First-principles data

[DFT-HSE06] La4Mg3W3O18 (P-1, triclinic): energy of formation = -2.89 eV/atom